According to transition-state theory on optB88-vdW//r2SCAN+rVV10, the reaction O-H* + SiMe3(NHSiMe3) → O-SiMe3* + SiMe3(NH2) (SiMe3(NHSiMe3) = hexamethyldisilazane) on methylated amorphous SiO$_{2}$ with 2.8 Si-CH$_{3}$/nm² and 1.4 OH/nm² (model of SiOCH) (1.45 nm² cell, gas at 10 Pa) (remark: r2SCAN+rVV10 missed its lab check on sticking probabilities; one patch of a glass that a learned potential made; the slab may have a lower form) has an Arrhenius E$_{a}$ of the reaction from the adsorbed state at 250 °C of 0.78 eV, a common logarithm of the forward reaction rate coefficient (per second, from the adsorbed state) at 250 °C of 4.1, a log10 of the backward rate constant (s⁻¹) at 250 °C of 0.7 and a log10 of the reactive sticking probability at 250 °C of -3.6.